According to GGA-PBEsol, neutral copper at an interstitial site in Si (silicon) (32-atom simulation cell) (remark: doubtful) has a net magnetic moment of the simulation cell (spin only) of 0.172 μB and a largest single-site spin moment (m_max) of 0.012 μB.